Simulation summary

With SevenNet-l3i5 (machine-learned potential), we obtain for calcium tin selenide (CaSnSe2) (R-3m) (+2.25% biaxial strain parallel to (11-20)) an E(ε) − E(0) of 6.586 meV atom⁻¹ and an average of the two in-plane principal stresses (tension taken as positive) of 1.650 GPa.
With GGA-PBE, we obtain for Mg3Co3Al7 (P63/mmc) a lattice constant a of 7.919 Å and a length of lattice vector c of 7.422 Å.
With PET-MAD-S 1.6 (machine-learned potential), we obtain for HfSi5N8 (I-4) (+1.6% uniaxial strain along [001]) a cell volume per atom of 10.5 Å³ per atom.
Calculations on γ-In2S3 (P-3m1) (+1% biaxial strain in the (0001) plane) with PBE+D3(BJ) yield an E(ε) − E(0) of 1.845 meV atom⁻¹ and an average of the two in-plane principal stresses (tension taken as positive) of 1.335 GPa.
With GGA-PBE, we obtain for KNaSbNbO6 (F-43m) (+3% biaxial strain parallel to (110)) a theoretical density of 4.673 g/cc, an average nearest-neighbor distance of 2.162 Å, a minimum distance from O to its nearest neighbors of 1.999 Å, a maximum first-shell O–neighbour separation r_max of 2.083 Å and a strain perpendicular to the (110) plane of -1.847 %.
Calculations on the W-Rh-Co compound W2Rh3Co3 (Amm2) with SevenNet-l3i5 (machine-learned potential) (remark: without LO-TO splitting) yield a highest optical phonon frequency at Γ of 240 cm^-1.
Calculations on a 2D slab of InBiSe2Te with GGA-PBEsol yield an average nearest-neighbor distance of 2.808 Å, a thickness between the outermost atoms of 7.113 Å, a lattice constant a of 4.084 Å, a unit cell dimension b of 7.129 Å and an avg. NN distance at the In site (6 neighbors) of 2.912 Å.
With revTPSS, we obtain for ordered PbHgS1.75Se0.25 (Cm) (remark: doubtful: it includes the strain energy of another functional's geometry) a formation energy per atom of -0.19 eV per atom.
With MACE-MPA-0 (machine-learned potential), we obtain for SnWO5 (Pmn21) a lowest zone-center optical phonon frequency (negative if imaginary) of 31.05 cm^-1.
Calculations on Ga4As3Sb (R3m) (-2.4% biaxial strain in the (0001) plane, other dimensions held) with r²SCAN yield an E(ε) − E(0) of 15.77 meV atom⁻¹ and an average of the two in-plane principal stresses (tension taken as positive) of -4.470 GPa.
Calculations on ordered SrZr0.5Hf0.5O3 (Amm2) with vdW-DF (remark: doubtful: it includes the strain energy of another functional's geometry) yield a formation energy per atom of -3.69 eV per atom.
With DFT-LDA, we obtain for 2H-tungsten(IV) telluride a C33 of 74.28 GPa, a C44 of 32.29 GPa and a Hill-averaged Poisson ratio of 0.184.
Calculations on Pt3IrGeSi3 (Pm) with PW91 yield an electronic DOS in a window of about ±0.2 eV centered on the Fermi energy of 0.260 states/eV per atom.
With WC, we obtain for cubic niobium(III) nitride (remark: doubtful) an electronic DOS in a window of about ±0.2 eV centered on the Fermi energy of 0.455 states/eV per atom.
With PET-OMAD-S (machine-learned potential), we obtain for anatase titanium(IV) oxide (+1.2% biaxial strain parallel to (001)) an E(ε) − E(0) of 2.805 meV atom⁻¹ and an average of the two in-plane principal stresses (tension taken as positive) of 3.366 GPa.
Calculations on zinc indium telluride (Zn3In2Te6) (P3m1) with PBE+D3(BJ) yield a theoretical density of 5.888 g/cc, an average nearest-neighbor distance of 2.690 Å, a lattice constant a of 4.308 Å, a length of lattice vector c of 20.90 Å and a mean distance between the Te site and its first-shell neighbors of 2.727 Å.